Computed values

crystal, symmetry, system, theory, remark, result
clean Ta(110), -, "reaction BuSH → SBu* + H* (by S-H scission; BuSH = butanethiol), supercell area of 1.23 nm²", optB88-vdW//r2SCAN+rVV10, not checked against measurements, "reaction energy (from the separated reactants to the adsorbed products, with the surface annealed) -4.13 eV"
gas-phase reaction MoO2(iPr-amd)2 → MoO2(iPr-amd) + iPr-amd, -, "iPr-amd: N,N'-diisopropylacetamidinato", a collision-limit estimate on ωB97M(2)//PBE0-D3(BJ), not checked against measurements, log10 of an upper bound on the high-pressure rate constant in s⁻¹ (200 °C) -11.1; log10 of an upper bound on the high-pressure rate constant in s⁻¹ (300 °C) -5.2; log10 of an upper bound on the high-pressure rate constant in s⁻¹ (400 °C) -1.1
the reaction BHOC(CH3)(CHC(CH3)(O))* → BOC(CH3)(CHC(CH3)(O))* + H* on Ru(0001), -, -, r2SCAN+rVV10//rev-vdW-DF2, not checked against measurements, reaction energy (each species adsorbed separately) 0.05 eV
CoSi2 (cobalt disilicide), Fm-3m, "fluorite structure, uniaxial tension along [100], all other stress components relaxed", r2SCAN, "run without spin, though a magnetic state lies lower at the highest stress; past the first instability in r2SCAN", stiffness of the softest long-wavelength acoustic wave (at 15% tensile strain) 10.1 GPa; stiffness of the softest long-wavelength acoustic wave (at 17.5% tensile strain) 4.8 GPa; stiffness of the softest long-wavelength acoustic wave (at 20% tensile strain) 6.0 GPa; stiffness of the softest long-wavelength acoustic wave (at 30% tensile strain) 50.4 GPa; stiffness of the softest long-wavelength acoustic wave (at 47.5% tensile strain) 11.7 GPa
monoclinic HfO2, P21/c, "vacancy of Hf, charge -1, spin 1/2, about C1 symmetry, nucleus: O with 2 Hf at 1.91 to 1.96 Å, 2.55 Å from the atom with the most spin", r2SCAN on HSE06 geometries, the state is in doubt; in a test radical the isotropic part was over 25% off the all-electron value, isotropic ¹⁷O hyperfine coupling a -8.50 MHz; axial ¹⁷O hyperfine coupling b (A∥ = a + 2b) -5.71 MHz
polar orthorhombic (Pca21) HfO2 with Nd on 18.8% of the cation sites and compensating vacancies on 4.69% of the O sites, -, "fully relaxed, single Hf26Nd6O61 SQS", r2SCAN+rVV10, the polar phase is strongly distorted, mean Born effective charge of Nd 4.13 e; mean Born effective charge of Hf 5.12 e; mean Born effective charge of O -2.59 e
wurtzite aluminum nitride, P63mc, "Al-site P (P_Al), charge +1, spin 1/2, about Cs symmetry, nucleus: P with 4 N at 1.75 to 1.84 Å, part of the defect and with the most spin", DD-PBE0 on HSE06 geometries, this charge is never the stable one, net spin on the atom (in its Voronoi cell) 0.368 electrons
reaction of HF with Si(OH)3–N(CH3)2 (model compound for SiCN) that cleaves the Si–N linkage in aqueous solution, -, "3 additional explicit water molecules, 1 M etchant, associative mechanism", ωB97M-V/C-PCM//B3LYP-D4, this method missed its lab check, "Gibbs energy of the reactant complex relative to the separated reactants (25 °C) -14.7 kJ/mol; Gibbs energy of the first transition state relative to the separated reactants (Si-F forms, 25 °C) -6.2 kJ/mol; Gibbs energy of the intermediate relative to the separated reactants (adduct, 25 °C) -54.8 kJ/mol; Gibbs energy of the second transition state relative to the separated reactants (Si-N breaks and H transfer, 25 °C) -37.2 kJ/mol; Gibbs energy of the product complex relative to the separated reactants (25 °C) -73.0 kJ/mol"
bixbyite indium sesquioxide, -, "O-site N (N_O), +3 charge state with 2 unpaired spins, nitrogen displaced from the lattice site on relaxation, excluding scattering by free carriers", HSE06 (partly with r2SCAN force constants) + T-matrix and Boltzmann transport, "the same calculation in r2SCAN missed its lab check on dopants that give free carriers; the defect's scattering is probably a little low; leaves out scattering by the defect's spin or reorientation; rough, as an atom is too loosely held to be harmonic", threshold defect concentration (lowering the lattice thermal conductivity at 300 K by 10%) 1.4e+19 cm⁻³; threshold defect concentration (lowering the lattice thermal conductivity at 300 K by 50%) 2.5e+20 cm⁻³
(01-12) GaF3 at the fivefold site, -, "reaction Ga* + 3 F* + Hacac(g) → Ga vacancy + GaF2(acac)(g) + HF(g) at a top Ga atom (originally bonded to 5 F), cell area 2.01 nm²", rev-vdW-DF2//r2SCAN+rVV10, r2SCAN+rVV10 missed its lab check on which materials etch, overall reaction energy per atom removed 2.82 eV
gas-phase reaction Ge(OiPr)2 → Ge(OiPr) + OiPr, -, -, CCSD(T)//PBE0-D3(BJ), not checked against measurements, bond dissociation enthalpy at 298 K 398.2 kJ/mol
clean W(110), -, "HfCl4 adsorbed on a full inhibitor layer of pyridine (bound by pyridine → C5H4N* + ½ H2; 4.7 per nm²), supercell area of 1.48 nm²", transition-state theory on r2SCAN+rVV10, "not checked against measurements; the inhibitors move aside, over an unknown barrier; with estimated vibrations", log10 of the prefactor of molecular desorption in s⁻¹ (250 °C) 18.3
CuSiTi, Pnma, "crystal structure from r2SCAN, cell edges b, a, c in order of increasing length", r2SCAN, -, "product ρλ of resistivity and mean free path (constant mean free path, along a) 13.0 ×10⁻¹⁶ Ω m²; product ρλ of resistivity and mean free path (constant mean free path, along b) 23.8 ×10⁻¹⁶ Ω m²; product ρλ of resistivity and mean free path (constant mean free path, along c) 23.4 ×10⁻¹⁶ Ω m²; product ρλ of resistivity and mean free path (constant mean free path, from the conductivity's mean over directions) 18.5 ×10⁻¹⁶ Ω m²"
substitutional O on the C site in the TaC(001)/m-HfO2(001)/TaC(001) metal–insulator–metal stack, -, "within the electrode, d = 4.4 Å from interface 1, site with 6 Ta bonds, 7.5×10¹³ cm^-2", PBEsol, one site in one model; not checked against measurements, formation energy at the electrode's Fermi level (against O2 molecules and graphite) -2.52 eV
BN (boron nitride), F-43m, "N-site C (C_N), charge state -1, free-carrier scattering neglected", HSE06 (partly with r2SCAN force constants) + T-matrix and Boltzmann transport, the same calculation in r2SCAN missed its lab check on dopants that give free carriers; the defect's scattering is probably a little low, threshold defect concentration (lowering the lattice thermal conductivity at 300 K by 10%) 6.7e+20 cm⁻³
polar orthorhombic (Pca21) HfO2 with Ba on 3.12% of the cation sites and compensating vacancies on 1.56% of the O sites, -, "(001) growth plane, +2% biaxial strain, disorder represented by a single quasi-random Hf31BaO63 supercell", PBEsol, not checked against measurements, mean static permittivity (at fixed strain) 25.6; static permittivity normal to the film (at fixed strain) 25.9; mean optical permittivity 5.09; static permittivity along the long axis a (at fixed strain) 22.2; static permittivity along b (at fixed strain) 28.6; static permittivity along the polar axis c (at fixed strain) 25.9
Nb (niobium metal), Im-3m, interstitial N diffusion, RPBE on rescaled r2SCAN geometries, the same calculation in r2SCAN missed its lab check on diffusivities, migration barrier for diffusion in three dimensions (without zero-point energy) 1.33 eV; migration barrier for diffusion in three dimensions (with zero-point energy from r2SCAN) 1.30 eV
amorphous In-Ga-Zn oxide (In:Ga:Zn = 4:1:1), -, "In atom (bonded to 5 O and 1 H; to 5 O without the defect; 1.99 Å from the defect) at an O vacancy holding one H (charge -1; as H on metal; the missing O was bonded to 2 In and 1 Ga; nearest metals In at 1.7 Å, In at 1.8 Å, In at 2.1 Å, In at 3.0 Å and In at 3.6 Å)", r2SCAN, "not checked against measurements; a learned potential made the glass; it may ionize in a larger cell; metals trap two of the electrons, and in HSE06 such forms are almost never as stable as charge +1; without the cell's charged background, about 0.2 eV higher per unit of positive charge; with the core hole its sign may differ", initial-state In 1s binding-energy shift (relative to its element's mean in the defect-free film) -0.12 eV; initial-state In 1s binding-energy shift (relative to the same atom without the defect) 0.05 eV
"orthorhombic (oIII, Pca2_1) HfO2 with 6.25% of its oxygen sites left vacant without charge compensation", -, "relaxed lattice, Hf32O60 simulation cell", r2SCAN+rVV10, -, effective coordination number of Hf 6.3; mean bond length of Hf 2.125 Å; effective coordination number of O 3.4; mean bond length of O 2.125 Å
hcp Ru(0001) / ~10 Å melt-quenched Ta2N / hcp Ru(0001) junction, -, "most stable of 3 small samples, stacking sequence given bottom to top, close-packed rows aligned", r2SCAN + Landauer transport, this method missed its lab check on sharp joins of pure metals; a learned potential made the glass; the film is partly ordered, specific resistance 3.31 fΩ m²; mean electron reflection probability 84.8 %; Landauer conductance per area 0.2567 ×10¹⁵ S/m²
gaseous CoFCl⁺, -, "quintet, cation of: chlorofluorocobalt", ωB97X-D3(BJ), -, harmonic wavenumber (mode 1 of 4 in ascending order) 46 cm-1; harmonic wavenumber (mode 2 of 4 in ascending order) 58 cm-1; harmonic wavenumber (mode 3 of 4 in ascending order) 498 cm-1; harmonic wavenumber (mode 4 of 4 in ascending order) 824 cm-1
tetragonal (P4mm) BaTiO3(001) sandwiched between short-circuited Pt(001) electrodes, -, "17 cation layers, TiO2-terminated, -1% biaxial strain, fcc Pt strained to match the film, abrupt interfaces, single domain", r2SCAN+rVV10, "not checked against measurements; sensitive to the k-mesh; carriers spilled into the film in r2SCAN+rVV10, so barriers and fields reflect a pinned band edge, not the interface", electric displacement field in the film's middle 31.8 μC/cm²
clean Co(0001), -, "N atom (in C6H18N3Si; bonded to 2 C and Si, and to Co of the surface; one of 2 alike) of reacted SiH(NMe2)3 (split into C6H18N3Si (on Co) and H (on Co)), adsorbed at an areal density of 1.19/nm²", r2SCAN on r2SCAN+rVV10 geometries, other products may be lower, "Bader charge of N (ground state) -1.46 e; Bader charge of N (with the core hole, counting its charge) -1.31 e; adsorbate's gain of Bader electrons with the core hole (which overstates the charge transfer) 0.64"
TiB2 (titanium diboride), P6/mmm, "Ru diffusion by exchange with a vacancy, substitutional on the Ti site, paired with a Ti vacancy, chemical potentials limited by the elemental phases or spontaneous vacancy formation, competing compounds neglected", PBEsol on r2SCAN geometries, the same calculation in r2SCAN missed its lab check; may not be converged with the cell's size; diffusion in real samples may be far faster, activation energy of diffusion with equilibrium vacancies (Ti-rich) 10.70 eV; activation energy of diffusion with equilibrium vacancies (B-rich) 7.32 eV
Rh_i in a-SiCN:H ([H] = 39 at.%), -, "q = -1, EF = Eg/2 above the VBM, average of the lowest-energy sites of all cells", HSE06 on r2SCAN geometries, not checked against measurements; the glass is a bond-switching model, solution energy (against a free Rh atom) -2.91 eV
"SiF4 on NH-covered TiN(111) (θ = 1 ML NH, next-layer N sites)", -, "non-dissociative adsorption, θ = 1.08 nm⁻²", rev-vdW-DF2, not checked against measurements; an idealized termination, adsorption energy (negative if bound) -0.19 eV
MgAl2O4 with an amorphous structure, -, "reaction Mg-O + H2O → Mg-OH + H-O of one molecule with one Mg-O bond, minimum from a search over such bonds", PBE0-D3(BJ) on r2SCAN+rVV10 geometries, "barely checked against measurements; a learned potential made the glass; probably about 0.2 eV too low, to judge by coupled cluster on molecules; the search is unsure in glasses with a metal; the molecule may have easier ways to react", transition-state energy (relative to the free gas and the empty glass) -0.17 eV
gaseous Y(SMe)3, -, name: tris(methanethiolato)yttrium, ωB97X-D3(BJ), -, zero-point energy 3.188 eV
clean Cu(111), -, "ordered monolayer of the phosphonic acid C10H6F17O3P (R-PO(OH)2 → RPO3* + H2, R = 1H,1H,2H,2H-perfluorodecyl), packing density 2.6 molecules/nm², 1 per supercell", rev-vdW-DF2, this kind of calculation missed its lab check, "monolayer thickness (from the uncoated surface's top atom to the molecules', not counting H) 12.6 Å"
HfZrO4, Pc, "Cr migration by the interstitial mechanism, an ordered alloy, path: the lowest for long-range travel along one line, charge +3", HSE06, a rival form or path lies close; the supercell may bias an open shell's anisotropy; not checked against measurements, lowest principal value of the saddle's elastic dipole less the ground state's orientation average (positive if it expands the crystal) -12.5 eV; middle principal value of the saddle's elastic dipole less the ground state's orientation average (positive if it expands the crystal) -9.8 eV; highest principal value of the saddle's elastic dipole less the ground state's orientation average (positive if it expands the crystal) 9.1 eV
amorphous SiO2 with a surface OH density of 4.1 nm⁻², -, "C atom (in C3H8HfN; bonded to 3 H and N) of the adsorbed product of the step O-H* + (O)2Hf(NEtMe)2* → (O)3Hf(NEtMe)* + HNEtMe (earlier: Hf(NEtMe)4 binds at O-H and loses NEtMe as HNEtMe, then the grafted group loses NEtMe as HNEtMe to another O-H), adsorbed at an areal density of 0.69/nm²", HSE06 ΔSCF on r2SCAN+rVV10 geometries, "not checked against measurements; one small patch, and a learned potential made the glass; the surface is metastable, as it has a lower form; the product may have lower forms", core-level C 1s binding-energy shift (relative to C bonded to 3 H and N in gaseous Hf(NEtMe)4) 0.59 eV
the gas-phase reaction W(CO)5(OH2) → W(CO)5 + H2O, -, -, CCSD(T)//PBE0-D3(BJ), -, bond dissociation enthalpy at 298 K 86.5 kJ/mol